Simulation summary

r2SCAN run on K3(AsF6)Cl2 [C2/m] finished: electron density of states mass = 1.1 m_e, effective density of conduction states at 300 K = 2.8e+19 per cm³, distance to the next conduction band = 1.88 eV, hole mass = 5.4 m_e, hole density of states mass = 6.2 m_e, effective density of valence states at 300 K = 3.9e+20 per cm³